{"formula": "As in place of one Al atom 2.5 Å below the Al/Sc-terminated Al3Sc(111) surface", "xc": "BEEF-vdW on rescaled rev-vdW-DF2 geometries", "remark": "the same calculation in rev-vdW-DF2 missed its lab check on pure metals", "substitution energy (As taken from gaseous AsH3 minus 3/2 H2, Al returned to solid Al) [eV]": -0.90, "segregation energy (from the like site 4.9 Å deep, negative if this site is favored) [eV]": -0.28}
{"formula": "one boron atom incorporated on the silicon sublattice of NiSi at 1.6 Å below the Ni/Si-terminated (010) face", "case": "lattice constants ordered b < a < c", "xc": "BEEF-vdW on rescaled rev-vdW-DF2 geometries", "remark": "the same calculation in rev-vdW-DF2 missed its lab check on pure metals", "substitution energy (B taken from gaseous BH3 minus 3/2 H2, Si returned to solid Si) [eV]": 0.15, "segregation energy (from the like site 5.0 Å deep, negative if this site is favored) [eV]": -0.16}
{"formula": "Al substituting for one Si atom in the top layer of Si/Ti-terminated TiSi(210)", "case": "axes b < c < a", "xc": "r2SCAN+rVV10 on rescaled rev-vdW-DF2 geometries", "remark": "the same calculation in rev-vdW-DF2 missed its lab check on pure metals", "substitution energy (Al taken from solid Al, Si returned to solid Si) [eV]": 1.14, "segregation energy (from the like site 5.0 Å deep, negative if this site is favored) [eV]": 0.18}
{"formula": "Sb substituting for one Al atom in the top layer of Al/Ir-terminated IrAl(110)", "xc": "BEEF-vdW on rescaled rev-vdW-DF2 geometries", "remark": "the same calculation in rev-vdW-DF2 missed its lab check on pure metals", "substitution energy (Sb taken from gaseous SbH3 minus 3/2 H2, Al returned to solid Al) [eV]": -1.11, "segregation energy (from the like site 4.4 Å deep, negative if this site is favored) [eV]": -3.50}